Calculated properties

[rev-vdW-DF2] dried amorphous SiO₂ with strained, exposed Si sites and 1.4 free OH/nm², band of the antisymmetric Hf-Cl stretch of Cl bonded to Hf (2 modes per cell) at the reacting site after the step O-H* + HfCl4 → O-HfCl3* + HCl, slab model with a cell area of 1.5 nm² (remark: not checked against measurements; one small patch, and a learned potential made the glass; the product may have lower forms): IR intensity per cell with the field normal to the surface = 52 km/mol
[r2SCAN+rVV10] clean Si(001)-(2×1) surface, band of the antisymmetric C-H stretch of CH3 bonded to Si (2 modes per cell) at the reacting site after the step SiH3CH3(g) → SiH2CH3* + H* (at the two atoms of one dimer (bare Si and bare Si)), slab model with a cell area of 2.4 nm² (remark: not checked against measurements; this method's intensities are noisy on Si and Ge, and weak ones by twofold or more; the product may have lower forms): IR intensity per cell with the field normal to the surface = 4.7 km/mol